Computed values

| Compound | Space group | System | Theory | Remark | Result |
|---|---|---|---|---|---|
| Mg2PtO4 | #74 | Sb-for-Mg substitution (4-fold site), 1 in 8 | GGA-PBE | doubtful: it includes the strain energy of another functional's geometry | substitution energy 4.9 eV |
| Ga2PSb | Pmn21 | (110) surface, 10.7 Å film | RPBE | - | electron affinity 3.8 eV |
| (100)-oriented SnGeO4 surface | #113 | 9.2 Å film | PBE+D3(BJ) | - | ionization energy 8.0 eV |
| W | - | film, in (110) orientation,, about 9 Å thick | r2SCAN meta-GGA | - | density of states within about 0.2 eV of the Fermi level 0.665 states/eV per atom |
| (001)-oriented CrB-type ZrNi surface | - | 10.2 Å film | GGA-PBEsol | - | density of states within about 0.2 eV of the Fermi level 0.870 states/eV per atom |
| PtNi3 | #12 | - | PET-OMat-S (machine-learned potential) | - | formation energy -0.1 eV/atom |
| (100)-oriented Ti2IrNiGe2 surface | #31 | 3.9 Å film | PET-OMat-S (machine-learned potential) | - | surface energy 1.7 J/m2 |
| Ag2Ti2SiGe | #31 | - | PET-OMat-S (machine-learned potential) | - | shear modulus (Hill average) 53.22 GPa; Young's modulus (Hill average) 139.0 GPa; Poisson's ratio (Hill average) 0.306; longitudinal speed of sound in a polycrystal 5.237 km/s; transverse speed of sound in a polycrystal 2.771 km/s; elastic Debye temperature 362.5 K |
| CoNi3Si4 | R3 | Pt substituting for Co, 1 in 4 | GGA-PBE | - | density of states within about 0.4 eV of the Fermi level 0.358 states/eV per atom |
| In3Ga4As7 | Cm | neutral Ga-on-In antisite (site 2 of 3), 42-atom cell, from the pure elements | DFT-LDA | doubtful: it includes the strain energy of another functional's geometry | formation energy 0.0 eV |
| TiNiGe2 | #31 | - | r2SCAN meta-GGA | - | volume 15 Å³/atom |
| AgCu2Sn | Cmcm | (001) surface, 4.4 Å film | r2SCAN meta-GGA | - | work function 4.4 eV |
| (100)-oriented In3PAsSb surface | #44 | 6.5 Å film | r2SCAN meta-GGA | - | computed smallest direct gap 0.893 eV |
| Sn3Si2Ge | #119 | - | optB86b-vdW | doubtful: it includes the strain energy of another functional's geometry | energy of mixing from SnGe and SnSi in the I-4m2 structure 13.45 meV/atom |
| Mg2AgCuAs2 | P-4m2 | (001) surface, 13.3 Å film | SevenNet-0 (machine-learned potential) | - | surface energy 0.3 J/m2 |
| CoSi2 | - | film, in (110) orientation,, about 9 Å thick, with V for the outermost Si | optB88-vdW | - | work function 4.9 eV |
| InTe | #194 | 2D sheet, 2 layers | PBE+D3(BJ) | - | cleavage energy 0.3 J/m2 |
| Ti2Ni2PtSi | #11 | - | GGA-PBE | - | density 8.588 g/cm³; mean distance to the nearest neighbour 2.439 Å; lattice constant a 6.307 Å; lattice constant b 3.537 Å; lattice constant c 7.601 Å; β of the conventional cell 95.76 ° |
| (110)-oriented half-Heusler TaFeSb surface | - | 18.9 Å film | r2SCAN meta-GGA | doubtful | surface energy 2.2 J/m2 |
| (100)-oriented GeSc2Se2Te2 surface | #44 | 8.4 Å film | GGA-PBEsol | - | surface energy 0.3 J/m2 |
| frohbergite (FeTe2) | - | (110) slab, 11.9 Å film | DFT-LDA | doubtful | surface energy 1.1 J/m2 |
| Pb2HfTiO6 | #87 | - | DFT-LDA | doubtful | hole mass (harmonic mean over directions) 0.715 m_e |
| (10-10)-oriented MgZnSe2 surface | #186 | 10.8 Å film | HSE06 hybrid DFT | - | computed band gap 2.7 eV |
| HfZr2In3C6 | #6 | - | MS2 | doubtful: it includes the strain energy of another functional's geometry | energy of mixing from ZrInC2 and HfInC2 in the P2/m structure -1.488 meV/atom |